compound & symmetry & system & functional & remark & Fermi-contact hyperfine coupling a for silicon-29 [MHz] & axial spin-dipolar term b of the ²⁹Si A-tensor (A∥ = a$_{iso}$ + 2b) [MHz] \\
\hline
diamond cubic Si & Fd-3m & S on Si's site next to Sb on Si's site, charge 0, spin 1/2, about C3v symmetry, nucleus: Si with 4 Si at 2.36 to 2.37 Å, 5.87 Å from the atom with the most spin, mean of 6 alike & hybrid DFT (HSE06) & the cell is far too small for this state; the isotropic part lacks core polarization & -20.7 & -0.46 \\
4H-silicon carbide & - & point defect $\mathrm{Pd_{Si}}$, 4H polytype, charge +1, spin 1/2, on the hexagonal site of Si, about C3v symmetry, nucleus: Si with 4 C at 1.87 to 1.88 Å, 5.01 Å from the atom with the most spin, mean of 3 alike & PBEsol on HSE06 geometries & the isotropic part lacks core polarization & -14.0 & -1.35 \\
beta-silicon nitride & P6$_{3}$/m & $\mathrm{Ti_{Si}}$–$\mathrm{P_{Si}}$ center, charge -2, spin 1/2, about C1 symmetry, nucleus: Si with 4 N at 1.68 to 1.75 Å, 3.1 Å from the atom with the most spin, the lower in isotropic coupling's size of 2 such & PBEsol on HSE06 geometries & the isotropic part lacks core polarization & -27.8 & 0.09 \\